First-principles data

gas-phase oxidative addition MoCp(CO)(NO) + H2 → MoH2Cp(CO)(NO) / r²SCAN-D4//ωB97X-D3(BJ) (ωB97X-V for some structures) (remark: the same calculation in ωB97M-V missed its lab check on transition metals' reaction enthalpies; a species has a lower, rearranged form; a species is a high-lying quintet, not what would really form) / reaction enthalpy at 298 K: 194.3 kJ/mol
first transition state in the aqueous cleavage of the Ge-Ge bond of GeH2F-GeH3 (a cluster model of germanium) by F⁻, 3 further explicit waters, etchant at 1 mol/L, direct path with no adduct; at this point: Ge-F forms, Ge-O forms and Ge-Ge breaks / B3LYP-D4/C-PCM / Ge-Ge distance (bond to the leaving group): 3.318 Å / magnitude of the imaginary frequency: 58 cm-1
monoclinic HfO2 (P21/c), interstitial H next to interstitial H, net spin 1 μB at charge +1 and 0 μB at charge 0, in a metastable form at charge +1 / HISS (remark: one charge is never the lowest (negative U); one vibration describes it poorly; the host also self-traps holes; such barriers missed their lab check, and real ones can be far lower) / classical capture barrier from the configuration-coordinate curves (hole capture at charge 0): 0.05 eV
electron-impact cracking of Hf(SiH3)Cl3 gas to Hf(SiH3)Cl2⁺ + Cl + 2e⁻ / CCSD(T)//ωB97X-D3(BJ) (remark: not checked against measurements) / thermochemical threshold energy at 0 K: 12.76 eV
bimolecular oxidative-addition reaction between Rh(CH2CHCH2)(CO)(g) and NH3(g) producing RhH(CH2CHCH2)(NH2)(CO)(g) / ωB97X-D3(BJ) / Hirshfeld charge on the Rh in the first reactant: 0.19 e / N-H distance (reacting bond in the second reactant): 1.01 Å / N-H Mayer bond order (reacting bond in the second reactant): 1.00 / Hirshfeld charge on the N in the second reactant: -0.33 e
clean copper (111) surface, reaction AlMe3 → C3H8Al* + H* (by C-H scission; AlMe3 = trimethylaluminium) at a full inhibitor layer of acetic acid (bound by AcOH → C2H3O2* + ½ H2; 6.7 per nm²), less one molecule per cell,, 1.48 nm² supercell, gas pressure 10 Pa / transition-state theory on optB88-vdW//r²SCAN+rVV10 (remark: not checked against measurements; assumes that the H is carried off; the inhibitors move aside, over an unknown barrier; with estimated vibrations) / log10 of the net rate per site in s⁻¹, ignoring competing reactions (150 °C): -6.7 / log10 of the net rate per site in s⁻¹, ignoring competing reactions (250 °C): -5.5 / log10 of the net rate per site in s⁻¹, ignoring competing reactions (350 °C): -4.6
CH3CH(CH3)NCHCHNC(CH2)CH3(ads) → CH3CH(CH3)NCHCNC(CH2)CH3(ads) + H(ads) on Ni-terminated δ-Ni2Si(100) (axes b < a < c) / RPBE//rev-vdW-DF2 (remark: not checked against measurements) / reaction energy (each species adsorbed separately): -0.32 eV
Σ39 (752)[-111] symmetric tilt grain boundary in bcc Mo / LAK + Landauer transport (remark: the same calculation in r2SCAN missed its lab check) / specific resistance: 0.842 fΩ m² / mean electron reflection probability: 49.0 % / Landauer conductance per area: 0.5819 ×10¹⁵ S/m²